First-principles data

crystal	symmetry	method	formation energy [eV/atom]
AlFe8Ti3	P3m1	r2SCAN	-0.2